Computed values

Formula & Symmetry & System & Theory & Result \\
\hline
orthorhombic Y$_{2}$O$_{2}$Cl$_{5}$ & Cmmm & - & r2SCAN & electronic density of states near the Fermi level (within about 0.4 eV) 1.442 states/eV per atom; ω$_{max}$(Γ) of the simulation cell 503.7 cm⁻¹ \\
hexagonal SrPd$_{3}$Au$_{2}$ & P6/mmm & - & LDA & electronic density of states near the Fermi level (within about 0.4 eV) 0.610 states/eV per atom \\
tetragonal Ta$_{5}$Sb$_{4}$ & I4/m & neutral vacant tantalum site (12-fold site), 27 atoms/cell & r2SCAN+SOC & electronic density of states near the Fermi level (within about 0.4 eV) 0.426 states/eV per atom \\
orthorhombic Ca$_{2}$CoCu$_{2}$O$_{5}$ & Cmmm & - & PBEsol & electronic density of states near the Fermi level (within about 0.4 eV) 0.532 states/eV per atom; DOS spin polarization near E$_{F}$ -52.88 %; highest spin magnetic moment among all atomic sites 1.771 μ_B \\
Si6C5Ge & P-4m2 & neutral Si vacancy (site 1 of 3), 48-atom cell & r2SCAN & electronic density of states near the Fermi level (within about 0.4 eV) 0.103 states/eV per atom \\
tetragonal Hf$_{2}$CuAs$_{4}$ & P$\bar{4}$m2 & nickel dopant on a copper site, 1/4 substitution & PBEsol & electronic density of states near the Fermi level (within about 0.4 eV) 0.259 states/eV per atom \\
tetragonal HfAu$_{5}$Zn$_{4}$ & P4/mmm & gallium dopant on a zinc site (site 1 of 2), 1/16 substitution & r2SCAN+D3(BJ)-ATM & electronic density of states near the Fermi level (within about 0.4 eV) 0.360 states/eV per atom \\
cubic RuFeCoGa & F$\bar{4}$3m & - & r2SCAN & electronic density of states near the Fermi level (within about 0.4 eV) 0.588 states/eV per atom; DOS spin polarization near E$_{F}$ -21.96 %; highest spin magnetic moment among all atomic sites 3.016 μ_B \\
orthorhombic Pt$_{3}$Ni$_{2}$CuAl$_{6}$ & Cmmm & neutral vacant aluminum site (next to 6 Al, 4 Ni and 4 Pt), 24 atoms/cell & r2SCAN & electronic density of states near the Fermi level (within about 0.4 eV) 0.362 states/eV per atom \\
rhombohedral CaMg$_{2}$LaAg$_{4}$ & R$\bar{3}$m & neutral vacant lanthanum site, 32 atoms/cell & LDA & electronic density of states near the Fermi level (within about 0.4 eV) 0.527 states/eV per atom \\
trigonal Al$_{4}$N$_{2}$PAs & P3m1 & silicon dopant on an arsenic site, 1/4 substitution & LDA & electronic density of states near the Fermi level (within about 0.4 eV) 0.085 states/eV per atom \\
Ba3SrPt2O9 & P-3m1 & - & vdW-DF-cx & electronic density of states near the Fermi level (within about 0.4 eV) 0.639 states/eV per atom \\
orthorhombic TiMo$_{5}$IrAg & Pmm2 & - & r2SCAN+SOC & electronic density of states near the Fermi level (within about 0.4 eV) 0.927 states/eV per atom \\
monoclinic TaW$_{2}$MoS$_{8}$ & Cm & selenium dopant on a sulfur site (site 1 of 8), 1/32 substitution & HSE06+D3(BJ) & electronic density of states near the Fermi level (within about 0.4 eV) 0.175 states/eV per atom \\
RhCuSe4 & P2/m & Zn substituting for Cu, 1 in 4 & r2SCAN+rVV10 & electronic density of states near the Fermi level (within about 0.4 eV) 0.279 states/eV per atom \\
monoclinic NbWS$_{4}$ & Cm & vanadium dopant on a niobium site (site 1 of 2), 1/6 substitution & r2SCAN+D3(BJ) & electronic density of states near the Fermi level (within about 0.4 eV) 0.194 states/eV per atom; DOS spin polarization near E$_{F}$ -44.51 %; cell spin magnetic moment 5.239 μ_B; highest spin magnetic moment among all atomic sites 1.323 μ_B \\